First-principles data

pristine W(110) compared to a-HfO2 with a surface OH density of 6.7 per nm², initial uptake of tetrakis(dimethylamido)hafnium after the inhibitor (diethylamino)trimethylsilane (100 Pa; a layer with a one-molecule gap in each cell wherever it stays), precursor gas at 10 Pa | transition-state theory on r2SCAN+rVV10 (no better than guessing on published processes) (remark: this method missed its lab check on sticking probabilities; first steps on ideal surfaces, not a film's selectivity; one patch of a glass that a learned potential made; this approach missed its lab check on selectivity; uptake on W(110) may be too high) | log10 of the relative uptake rate on W(110) versus HfO2 at 150 °C: 0.0